According to r2SCAN+rVV10 with PBEsol's Born charges and ε∞, rutile TiO2 with 1 Ge for Ti in 8 formula units ((110) film clamped to the lattice of IrO2, space group Cm, the ideal rutile cell's axes a ≤ b, single domain at 0 K and fixed strain) (remark: this method missed its lab check; for one orientation of the dopants; the cell is polar, so this may be a frozen ferroelectric's response; undoped rutile TiO2 comes out much too soft) has an orientationally averaged static dielectric constant of 146, an out-of-plane ε(0) of 125, an εa(0) of 130, a zero-frequency dielectric constant for E ∥ b of 130 and a static dielectric tensor component εcc of 178.
According to BEEF-vdW on rescaled rev-vdW-DF2 geometries, the Al/Co-terminated (110) face of CoAl with one carbon atom substituted at a top-layer aluminum site (C relaxes off the site) (remark: the same calculation in rev-vdW-DF2 missed its lab check on pure metals; a host atom moved far off its site) has a ΔE_sub for C replacing Al, with μ(C) = E(CH₄, gas) − 2 E(H₂, gas) and μ(Al) = E(solid Al) per atom of 4.13 eV and a segregation energy ΔE_seg referenced to a like site 4.1 Å beneath the surface (negative values favour this site) of -0.99 eV.
According to DFT (PBEsol), an α-PbO₂-type (TiO₂)_8 cell with 1 × Be_Ti and 1 × V_O (lowest arrangement found, stress-free) (remark: the same calculation in r2SCAN+rVV10 missed its lab check; the α-PbO2-type cell is partly reconstructed; these methods wrongly put other TiO2 phases below rutile; the α-PbO2-type cell's phonons weren't tested) has a relative energy (rutile = 0) of -18.2 meV per formula unit.
According to r2SCAN meta-GGA, the nitrogen-nitrogen pair (N_O–N_O) in rutile tin dioxide (P4₂/mnm) (in its lowest form at each charge) (remark: the supercell may bias an open shell's anisotropy; not checked against measurements) has a min eig(Pij), elastic dipole tensor, q = +2, EF − E_VBM = 0 (positive for expansion) of 2.9 eV, a middle principal elastic dipole moment at charge +2, Fermi level at VBM (sign convention: positive expands the crystal) of 7.9 eV and a maximum principal elastic dipole, charge +2, EF − E_VBM = 0 (positive for expansion) of 16.2 eV.